[HISS] a-ZrO2/a-SiO2 interface with a nearby oxygen vacancy, d = 4.7 Å from interface 2 into a-ZrO2, local coordination 2 × Zr (remark: one site in one model; shallow levels aren't counted; includes a wider rearrangement of the stack; a lower structure may be missing): preferred charge state for a Fermi level at the valence band top of amorphous ZrO2 = 2 e, q(E_F = E_CBM), a-ZrO2 = 0.00 e